Formula, Space group, Theory, Result
SbSe2, "P-3m1, trigonal", r2SCAN+D3(BJ), atomic volume 26.4 A^3/atom
Nb2Ge, "I4/mmm, tetragonal", PET-MAD-S 1.6 (machine-learned potential), lowest optical phonon frequency at Γ (imaginary shown as negative) 164.7 cm^-1